DFT results

Hf4ZrS8Te2 (P3m1), As substituting for S (site 2 of 8), 1 in 24; r2SCAN+D3(BJ); unit cell dimension a: 3.699 angstrom; lattice parameter c: 30.27 angstrom; mean dopant–neighbour distance over the 3 closest atoms: 2.652 angstrom; relative variation of the volume per atom: -0.250 %
Cd1 Rb1 Tb1 Te3 (Cmcm, #63); GGA-PBEsol (remark: not the ground state); unit cell dimension a: 4.458 angstrom; lattice constant b: 16.09 angstrom; lattice parameter c: 11.63 angstrom
orthorhombic silicon(IV) sulfide, substitutional Pb on the Si site, with 10% lead; HSE06+D3; unit cell dimension a: 5.556 angstrom; lattice constant b: 10.20 angstrom; lattice parameter c: 5.669 angstrom; mean dopant–neighbour distance over the 4 closest atoms: 2.478 angstrom; relative variation of the volume per atom: 2.321 %
Ge (P43212), Cd substituting for Ge (site 1 of 2), 1 in 48; r2SCAN meta-GGA; unit cell dimension a: 5.982 angstrom; lattice parameter c: 7.098 angstrom; mean dopant–neighbour distance over the 4 closest atoms: 2.644 angstrom; relative variation of the volume per atom: 0.884 %
ordered AlP0.125As0.75Sb0.125 (Pmm2, #25); r2SCAN meta-GGA; unit cell dimension a: 8.082 angstrom; lattice constant b: 8.086 angstrom; lattice parameter c: 5.709 angstrom
Cu13 Zn3 (P-6m2, #187), substitutional Ga on the Zn site (site 1 of 2), sublattice concentration 1/9; r2SCAN meta-GGA; unit cell dimension a: 5.104 angstrom; lattice parameter c: 8.369 angstrom; mean dopant–neighbour distance over the 12 closest atoms: 2.565 angstrom; relative variation of the volume per atom: 0.149 %
Ir3 V1 (Pm-3m, #221), substitutional Ta on the vanadium site, sublattice concentration 1/8; GGA-PBEsol; unit cell dimension a: 3.806 angstrom; mean dopant–neighbour distance over the 12 closest atoms: 2.723 angstrom; relative variation of the volume per atom: 0.968 %
Ba2IrNiO6 (Fm-3m); r2SCAN meta-GGA; unit cell dimension a: 8.047 angstrom
TaMoN (P4/nmm), Na substituting for Mo, 1 in 8; r2SCAN meta-GGA; unit cell dimension a: 3.080 angstrom; lattice parameter c: 7.843 angstrom; average distance from the dopant site to its nearest neighbor: 2.249 angstrom; relative variation of the volume per atom: 0.532 %
A15 Nb3Ge (Pm-3n), Sb substituting for Nb, 1 in 24; r2SCAN meta-GGA; unit cell dimension a: 5.166 angstrom; mean dopant–neighbour distance over the 14 closest atoms: 3.074 angstrom; relative variation of the volume per atom: 1.126 %
Se5 Te1 Zn6 (P31m, #157); HSE06 hybrid DFT; unit cell dimension a: 7.060 angstrom; lattice parameter c: 6.688 angstrom; theoretical density: 5.261 g/cc; mean distance to the closest neighbouring atom: 2.483 angstrom; minimum nearest-neighbour distance: 2.458 angstrom
CaMg4Pd2 (P42/mnm), Al substituting for Mg, 1 in 16; r2SCAN meta-GGA; unit cell dimension a: 8.114 angstrom; lattice parameter c: 4.414 angstrom; mean dopant–neighbour distance over the 9 closest atoms: 2.854 angstrom; relative variation of the volume per atom: -1.230 %
Cd6 S1 Se2 Te3 (Pmm2, #25), substitutional Sb on the Se site, sublattice concentration 1/4; r2SCAN meta-GGA; unit cell dimension a: 4.493 angstrom; lattice constant b: 13.55 angstrom; lattice parameter c: 6.255 angstrom; mean dopant–neighbour distance over the 4 closest atoms: 2.790 angstrom; relative variation of the volume per atom: 1.448 %
Sn1 Ti1 V1 (I4/mmm, #139); r2SCAN meta-GGA; unit cell dimension a: 3.847 angstrom; lattice parameter c: 14.37 angstrom; theoretical density: 6.795 g/cc; mean distance to the closest neighbouring atom: 2.735 angstrom; minimum nearest-neighbour distance: 2.720 angstrom
O1 P3 Zr4 (Cmmm, #65); r2SCAN meta-GGA; unit cell dimension a: 7.262 angstrom; lattice constant b: 10.26 angstrom; lattice parameter c: 3.640 angstrom; theoretical density: 5.805 g/cc; mean distance to the closest neighbouring atom: 2.499 angstrom; average distance from Zr to its 6 nearest neighbors: 2.571 angstrom
Au1 Cs2 F6 Na1 (I4/mmm, #139), substitutional S on the F site (6-fold site), sublattice concentration 1/18; r2SCAN meta-GGA; unit cell dimension a: 6.134 angstrom; lattice parameter c: 10.05 angstrom; average distance from the dopant site to its nearest neighbor: 2.195 angstrom; relative variation of the volume per atom: 4.106 %
C1 Mo1 N1 Ti1 (P6_3mc, #186), substitutional P on the N site, sublattice concentration 1/8; GGA-PBEsol; unit cell dimension a: 2.924 angstrom; lattice parameter c: 11.18 angstrom; mean dopant–neighbour distance over the 6 closest atoms: 2.336 angstrom; relative variation of the volume per atom: 3.372 %
RbTaSBr4 (C2); r2SCAN+D3(BJ); unit cell dimension a: 12.06 angstrom; lattice constant b: 5.215 angstrom; lattice parameter c: 7.335 angstrom
Hg7 Se2 Te5 (Cm, #8); r2SCAN meta-GGA; unit cell dimension a: 7.919 angstrom; lattice constant b: 4.571 angstrom; lattice parameter c: 26.26 angstrom
SiP (silicon monophosphide) (P-3m1, #164); r2SCAN+D3(BJ); unit cell dimension a: 3.524 angstrom; lattice parameter c: 7.618 angstrom
rhombohedral lanthanum gallium oxide, substitutional Te on the Ga site, sublattice concentration 1/6; HSE06 hybrid DFT; unit cell dimension a: 5.533 angstrom; lattice parameter c: 14.16 angstrom; mean dopant–neighbour distance over the 6 closest atoms: 2.285 angstrom; relative variation of the volume per atom: 6.025 %
YPdAs (P31m), Ge substituting for As (next to 3 Pd and 6 Y), 1 in 9; r2SCAN meta-GGA; unit cell dimension a: 7.100 angstrom; lattice parameter c: 3.997 angstrom; mean dopant–neighbour distance over the 9 closest atoms: 2.823 angstrom; relative variation of the volume per atom: 0.415 %
BiO2 (P-1), Re substituting for Bi (6-fold site), 1 in 12; r2SCAN meta-GGA; unit cell dimension a: 5.219 angstrom; lattice constant b: 5.555 angstrom; lattice parameter c: 6.839 angstrom; mean dopant–neighbour distance over the 6 closest atoms: 1.880 angstrom; relative variation of the volume per atom: -0.350 %
Al1 Ba3 Fe2 O9 (P-3m1, #164), substitutional Ca on the Ba site (site 2 of 2), sublattice concentration 1/9; r2SCAN meta-GGA; unit cell dimension a: 5.517 angstrom; lattice parameter c: 6.765 angstrom; mean dopant–neighbour distance over the 12 closest atoms: 2.688 angstrom; relative variation of the volume per atom: -0.789 %